Computed values

low-density a-InGaZnO4 model with ρ = 5.24 g·cm⁻³, O atom (of those within 4 Å) whose 1s level changes most at interstitial H (charge -1) by HSE06 ΔSCF on r2SCAN geometries (remark: not checked against measurements; a learned potential made the glass; without the cell's charged background, about 0.2 eV higher per unit of positive charge; some sites aren't minima in HSE06; some sites include a lasting rearrangement of the glass; most sites probably have a lower form) → O 1s XPS binding-energy shift from the element's mean in the defect-free film (32-site average) -0.36 eV, lowest O 1s core-level shift among 32 sites, relative to the mean O 1s binding energy of the defect-free film -1.52 eV, highest O 1s core-level shift among 32 sites, relative to the mean O 1s binding energy of the defect-free film 0.49 eV, ΔBE(O 1s) vs. the defect-free film's O mean, avg. of the 4 sites bonded to 2 Ga + 1 Zn -0.08 eV, ΔBE(O 1s) vs. the defect-free film's O mean, avg. of the 4 sites bonded to 1 Ga + 2 Zn -0.39 eV, ΔBE(O 1s) vs. the defect-free film's O mean, avg. of the 3 sites bonded to 1 In + 2 Ga -0.02 eV